With r2SCAN, we obtain for Ru2GeP [No. 11] a formation energy of -0.49 eV atom⁻¹.